Calculated properties

When the (110) surface plane of GaIn2As3 in #20 (17.0 Å thick film) is calculated with PBEsol, the E_vac − E_CBM is 3.96 eV.

When barium fluorozirconate in #67 is calculated with HSE06, the calculated Eg is 8.83 eV.

When neutral Cu in an interstitial position in germanium(II) selenide in #8 (supercell of 30 atoms) is calculated with r2SCAN, the maximum change in position of a host atom is 0.125 Å.

When Ga6Pt3NiLa in #187 is calculated with HSE06 (remark: doubtful), the LaPt4Ga6–LaNi4Ga6 mixing energy (P-6m2 endmembers as reference) is -2.484 meV per atom.

When the (001) surface plane of Zn5Mn2 in #15 (10.2 Å thick film) is calculated with PBEsol (remark: not the ground state), the E_vac − EF is 4.05 eV.

When substitutional Ta on the Nb site in beta-W-type InNb3 (1 in every 24 substituted) is calculated with r²SCAN+SOC (remark: doubtful: the cells may differ in a second way, such as a distortion that only some of them made, so their differences needn't come from the stated change), the D(E) averaged from about 0.4 eV below to about 0.4 eV above EF is 1.165 states/eV per atom.

When the (010) surface of Al5As3Sb2 in Cm (6.2 Å film) is calculated with HSEsol, the calculated Eg is 0.76 eV.

When Ga8Pt6Si in #148 is calculated with PBEsol, the D(E) averaged from about 0.4 eV below to about 0.4 eV above EF is 0.201 states/eV per atom.

When substitutional Al on the B site in dicobalt boride in #140 (1 in every 8 substituted) is calculated with r2SCAN, the substitutional energy is 1.62 eV.

We ran HISS on the (010) surface plane of WTiO5 in #8 (5.7 Å thick film) and found that its calculated lowest direct bandgap is 4.407 eV.

When Sb substituting for Se in a sheet of CrSeBr (1 in 12) is calculated with PBEsol (remark: doubtful: the moment doesn't fit the electron count, so bands are partly filled on this k-mesh), the calculated energy separation between the highest filled and lowest empty states is 0.000 eV.

We ran r2SCAN on the (010) surface of CrCo5 in Cm (6.2 Å film) (remark: doubtful: the cells may be in different spin or electronic states, so their differences needn't come from the stated change) and found that its degree of spin polarisation around EF is -39.93 % and its max. atomic spin moment ms is 3.647 μB.